| formula | symmetry | case | method | remark | result |
|---|---|---|---|---|---|
| gas-phase dissociative electron attachment e⁻ + ScCl2(OtBu) → ScCl2 + OtBu⁻ | - | - | CCSD(T)//ωB97X-D3(BJ) | not checked against measurements | thermochemical threshold E_th(0 K) 3.80 eV |
| antipolar Pbca phase of ZrO2 with Sr and Mo substituted on 6.25% and 6.25% of the cation sites, respectively | - | σ = 0, single SQS configuration, Zr28Sr2Mo2O64 | DFT-LDA | not checked against measurements | energy relative to the polar orthorhombic Pca2_1 phase -10.4 meV per formula unit |
| standard-density a-SiO2 network prepared by the bond-switch technique | - | reaction Si-O + HCl → Si-Cl + H-O of one molecule with one Si-O bond, site selected as typical, Si–O distance 1.61 Å, first shell of 4 O for the attacked Si and 2 Si for the leaving O, Si–O–Si = 146° | r2SCAN+rVV10 | this method missed its lab check on reaction energies; the glass is a bond-switching model; the attacked bond doesn't fully break | reaction Gibbs energy at 25 °C and 1 bar partial pressure of each gas 1.75 eV; reaction Gibbs energy at 400 °C and 1 bar partial pressure of each gas 2.34 eV; reaction Gibbs energy at 900 °C and 1 bar partial pressure of each gas 3.08 eV |
| wurtzite-structure GaN containing 4.17 at.% lithium and 8.33 at.% hafnium relative to total cations | - | 0 GPa, one Ga42Hf4Li2N48 quasirandom supercell, spatially uniform +P to −P switching through P6_3/mmc | r2SCAN+rVV10 | - | mean anion shift relative to the cation sublattice 1.264 Å; average effective charge carried by an anion during switching -2.97 e |
| rutile GeO2 | P42/mnm | Tc on Ge's site, charge 0, spin 3/2, about D2h symmetry, nucleus: Tc with 6 O at 1.97 to 1.98 Å, part of the defect and with the most spin | PBEsol on HSE06 geometries | not checked against measurements | quadrupole coupling constant C_Q of ⁹⁹Tc -15.8 MHz |
| substitutional Co at the Al site of the Σ5 (210)[001] symmetric tilt grain boundary in CsCl-type RuAl | - | preferred segregation site, areal solute density 1/1.19 nm⁻² | DFT (r2SCAN) | - | shortest Co-Ru distance from the solute 2.54 Å; shortest Co-Al distance from the solute 2.74 Å; Co solute charge from Bader analysis 0.29 e; Hirshfeld-partitioned magnetic moment of solute Co 2.06 μB; atomic volume of the Co solute (Voronoi) 14.1 Å^3 |
| Mg migration along the hcp Ru (10-12)[1-210] symmetric tilt GB | - | - | RPBE | the same calculation in r2SCAN missed its lab check | energy of the segregated solute minus that at its most stable site in bulk Ru -0.58 eV |
| indium(III) phosphide | - | Se–Cd complex (Se_P–Cd_In), global-minimum configuration found for each charge state | hybrid DFT (HSE06) | - | lowest principal value of the force dipole tensor at defect charge q = 0 (positive when it dilates the crystal) 2.5 eV; second-largest principal component of the elastic dipole tensor for charge state 0 (positive if the defect expands the lattice) 3.1 eV; largest principal value of the elastic dipole tensor in charge state 0 (positive for lattice expansion) 3.1 eV |
| α-beryllia | - | Sc substituting for Be (Sc_Be) | r2SCAN with HSE06 band edges | this method missed its lab check on levels | ZPL (h⁺ capture at q = 0) 6.99 eV; E_rel (h⁺ capture at q = 0) 1.15 eV; average phonon energy for hole capture in charge state 0 103 meV; lower bound on the HR factor for hole capture at charge 0 11.1; classical hole capture barrier (q = 0) 7.45 eV; photoluminescence linewidth at room temperature for recombination of a valence-band hole with the defect in charge state 0 0.82 eV |
| amorphous In2O3 | - | O atom (of a hydroxyl; neighbours In at 2.10 Å (which has 5 O), In at 2.27 Å (6 O); H at 0.981 Å; 0.98 Å from the defect) at interstitial H (charge +1; as a hydroxyl; nearest metals In at 2.6 Å, In at 2.6 Å, In at 2.6 Å, In at 2.7 Å and In at 2.8 Å) | LAK with a full core hole on r2SCAN geometries | such values missed their lab check; a learned potential made the glass | O K-edge onset energy relative to that of the same atom in the defect-free cell 1.82 eV; O K-edge XAS centroid shift vs. the same atom in the defect-free structure 1.19 eV |
| antipolar Pbca phase of HfO2 with Sc substituted on 6.25% of the cation sites and 1.56% of the O sites vacant for charge compensation | - | Hf30Sc2O63 SQS supercell, one configuration, matched to the polar phase's (111) plane at +3% biaxial strain, own lowest-energy orientation | r2SCAN+rVV10 | - | cell volume normalized per cation site 34.20 Å^3; mean biaxial stress (tension positive) 11.5 GPa |
| cleavage of SiH2I2* into SiH2I* and I* on CsCl-structured RuSi(110) with Ru/Si termination and 7.2 preadsorbed Cl per nm² | - | supercell area of 0.97 nm² | RPBE//rev-vdW-DF2 | the layer rearranges into a higher form than its reference, and a lower one may exist; the surface itself rearranges; only an estimate, as no saddle converged | reverse barrier referenced to the products adsorbed separately 0.87 eV |
| clean (111)-oriented Cu2O surface | - | C atom (bonded to H and 2 O) of intact adsorbed HCOOH, adsorption density 0.81 nm⁻² | HSE06 ΔSCF on r2SCAN+rVV10 geometries | its lab check passed, but had no case like this; another termination may be more stable; the surface is metastable, as it has a lower form; partly dissociated, with a bond stretched by over 18%; includes a rearrangement of the slab; less sure, as electrons probably drifted into a level that the hole pulls down | C 1s binding energy (referenced to the vacuum level of the adsorbate-free surface, calibrated to one measured line) 293.70 eV |
| amorphous multicomponent oxide with In, Ga and Zn cations in a mole ratio of 2:1:3 | - | O atom (bonded to 2 In and 1 Zn; 3.33 Å from the defect) at an O vacancy holding two H (charge +2; as one H on metal and a hydroxyl; the missing O was bonded to 3 In and 1 Zn; nearest metals In at 2.1 Å, In at 2.1 Å, Zn at 2.5 Å, In at 2.6 Å and Zn at 3.2 Å) | LAK on r2SCAN geometries | such values missed their lab check; a learned potential made the glass | ¹⁷O NMR quadrupolar coupling parameter C_Q 3.05 MHz |
| tetragonal ordered In0.5Al0.5P | P-4m2, no. 115 | Fe substituting for In (Fe_In) | DD-RSH-CAM | this method missed its lab check on levels | emission bandwidth at room temperature for electron capture by a center of charge 0 0.25 eV |
| interstitial Pt in amorphous Al2O3 | - | net charge 0, mean of per-cell minimum-energy sites | DFT (r2SCAN) | this method missed its lab check; a learned potential made the glass | distance from Pt to its nearest neighbor 2.06 Å |
| cyclo[C(CH3)CH2CH2CHCH]* splitting into MeCpH* and H* on (100)-oriented Ir | - | MeCpH: 1-methylcyclopentadiene | RPBE//rev-vdW-DF2 | not checked against measurements | ΔE_rxn (species adsorbed separately) -0.72 eV |
| monoclinic zirconium dioxide | P21/c, no. 14 | O–Hf complex (O_i–Hf_Zr), charge +1, spin 1/2, about C1 symmetry, nucleus: Zr with 7 O at 2.07 to 2.27 Å, 3.23 Å from the atom with the most spin | DD-PBE0 on HSE06 geometries | this charge is never the stable one | C_Q(⁹¹Zr) -14.7 MHz; N↑ − N↓ in the atom's Voronoi cell -0.002 electrons |
| cubic nickel monoaluminide | Pm-3m, no. 221 | defect complex of Ti_Al with off-centre O_Ni, CsCl prototype, 108-site cell, d_pair = 1.97 Å, d_sites = 2.48 Å, 3 host atoms neighboring both defects, O adjacent to 3 Al + 1 Ni | DFT (r2SCAN) | - | closest O-Al contact 1.95 Å; distance of the oxygen atom from its nominal lattice position 1.21 Å |
| reaction NbH3Cp2* → NbH2Cp2* + H* on Si-terminated NbSi2(10-12) precovered with 4.9 I per nm² | - | supercell area of 2.05 nm² | optB88-vdW//rev-vdW-DF2 | the same calculation in rev-vdW-DF2 missed its lab check on clean surfaces' barriers; the surface itself rearranges; it binds differently on the clean surface | transition-state destabilization relative to the clean surface, both energies referenced to the gas (positive = less stable) 0.55 eV |
| 4H-silicon carbide | - | native C interstitial neighboring vanadium substituting for Si, 4H polytype, charge +1, spin 1, on the quasi-cubic site of Si, about C3v symmetry, nucleus: V with 5 C at 1.75 to 2.24 Å and 3 Si at 2.58 Å, part of the defect and with the most spin | DD-PBE0 on HSE06 geometries | transition-metal guests' couplings missed their lab check; the ground state is unsure; the orbital term is left out, and may be large | dipolar ⁵¹V hyperfine coupling T (A∥ = a_iso + 2T) 4.59 MHz |
| Ta(110) (clean surface) | - | ordered monolayer of the amine C4H11N (R-NH2 → RNH2*, R = butyl), surface density 4.35 molecules per nm², 1 in each cell | r2SCAN+rVV10 on rev-vdW-DF2 geometries | this kind of calculation missed its lab check; such changes were mostly too negative | work function shift ΔΦ on coating -2.95 eV |
| amorphous multicomponent oxide with In, Ga and Zn cations in a mole ratio of 2:3:1 | - | O atom (bonded to 1 In and 2 Ga; 2.89 Å from the defect) at an O vacancy holding one H (charge +1; as H on metal; the missing O was bonded to 1 In and 2 Ga; nearest metals Ga at 1.6 Å, In at 2.5 Å, Ga at 2.8 Å, Ga at 2.8 Å and In at 3.2 Å) | LAK on r2SCAN geometries | such values missed their lab check; a learned potential made the glass; includes a lasting rearrangement of the glass | ¹⁷O NMR quadrupolar coupling parameter C_Q 3.59 MHz |
| diffusion of the pair of substitutional W and a vacancy on Al sites in bulk L12 Al3Sc | - | - | RPBE | not checked against measurements | migration barrier E_m 2.18 eV |
| Pt(111) (clean surface) | - | ordered monolayer of the carboxylic acid C12H22O2 (R-COOH → RCOO* + ½ H2, R = undec-10-enyl), surface density 5 molecules per nm², 1 in each cell | rev-vdW-DF2 | - | number of gauche torsions along the tails, N_g 0 per cell; number of adsorbate–surface bonds averaged over the molecules 2 per molecule; mean bond length between adsorbate O and surface Pt 2.12 Å |
| S on Si's site near the interface of pseudomorphic Si0.75Ge0.25 on Si(001) | - | 2.1 Å deep in Si0.75Ge0.25, measured from interface 1, 4-fold coordinated by Si | HISS | one site in one model; shallow levels aren't counted | stable charge state at the VBM of Si0.75Ge0.25 2 e; stable charge state at the CBM of Si0.75Ge0.25 0.00 e |
| hydrogen-occupied oxygen vacancy (one H) in a-Al-Sn-Zn-O, metal atomic ratio Al:Sn:Zn = 1:2:4 | - | site-averaged | HSE06 (relaxed in HSE06) | a learned potential made the glass; not checked against measurements; leaves out levels buried in the valence band, so may be too shallow; some of its traps are shallow in r2SCAN, and may ionise in a larger cell | filled KS defect level referenced to the conduction-band minimum, charge -1 -1.09 eV |
| InGaZnO4 | P2/m | Mn on Ga's site, Ga and Zn ordered in rows, charge -1, spin 5/2, about Cs symmetry, nucleus: Mn with 5 O at 2.06 to 2.27 Å, part of the defect and with the most spin | r2SCAN on HSE06 geometries | - | N↑ − N↓ in the atom's Voronoi cell 4.572 electrons |
| amorphous multicomponent oxide with In, Ga and Zn cations in a mole ratio of 5:1:3 | - | O atom (bonded to 3 In and 1 Zn; 3.40 Å from the defect) at an O vacancy with one H 3.8 Å away (charge -1; as H on metal; the missing O was bonded to 1 Ga and 2 Zn; the metals nearest to the vacant site are In at 1.6 Å, In at 1.8 Å, Zn at 1.9 Å, Zn at 3.5 Å and In at 3.6 Å) | DFT (r2SCAN) | not checked against measurements; a learned potential made the glass; it may ionize in a larger cell; metals trap two of the electrons, and in HSE06 such forms are almost never as stable as charge +1; without the cell's charged background, about 0.2 eV higher per unit of positive charge; with the core hole its sign may differ | initial-state contribution to the O 1s binding energy shift from the average over O atoms in the defect-free film 0.16 eV; O 1s binding energy shift in the initial-state approximation, relative to the same atom without the defect -0.05 eV |
| silylation channel of the gas-phase CrO2Cl2 + SiH2Cl2 reaction leading to CrO2(SiHCl2)Cl + HCl | - | - | ωB97X-D3(BJ) | - | length of the reacting Cr–Cl bond in the first reactant 2.11 Å; Mayer's bond order for the reacting chromium-chlorine bond in the first-listed reactant 1.05; Hirshfeld atomic charge on chromium in reactant 1 0.70 e; H–Si bond length (reacting bond, second reactant) 1.47 Å; second-reactant Mayer bond order for the H–Si bond that undergoes reaction 0.94 |
| reaction Mo(CH2CHCH2)Cp(CO)2* + H* → Mo(CH2CHCH2)(CO)2* + CpH* on Mo(111) | - | - | r2SCAN+rVV10//rev-vdW-DF2 | the same calculation in rev-vdW-DF2 missed its lab check; the path may rise further; the barrier may be far too high, as the path may not begin at the reactant's lowest pose; only an estimate, as no saddle converged | ΔE‡ from the separately adsorbed reactants 1.90 eV |
| amorphous oxide of Ga and Zn in the atomic ratio 1:5 | - | Ga atom (bonded to 4 O; 3.71 Å from the defect) at interstitial H (charge -1; as a hydroxyl; nearest metals Zn at 2.5 Å, Zn at 2.5 Å, Zn at 2.8 Å, Zn at 2.9 Å and Ga at 3.0 Å) | DFT (r2SCAN) | such values missed their lab check; a learned potential made the glass; metals trap two of the electrons, and in HSE06 such forms are almost never as stable as charge +1; includes a lasting rearrangement of the glass | gallium-71 quadrupolar coupling C_Q -14.3 MHz; EFG tensor asymmetry 0.12 |